First-principles data

Compound	Symmetry	Case	Functional	Remark	Energy of formation [eV]
Ge5S2Se2Te	Cm	point defect v_Ge (q = 0) (next to 4 S, 1 Se and 1 Te), 30-atom cell, chemical potentials of the pure elements	r²SCAN	doubtful: it includes the strain energy of another functional's geometry	-0.1
AgCu2	Fd-3m	neutral Cu-on-Ag antisite, 48-atom cell, Cu-rich	LDA	doubtful: it includes the strain energy of another functional's geometry	0.8
CsCu2Cl2I	P21/m	neutral I interstitial, 24-atom cell, from the pure elements	r²SCAN	-	1.2
Sc4Ru3Co	I4/mmm	neutral Sc vacancy, 32-atom cell, from the pure elements	r²SCAN	-	5.1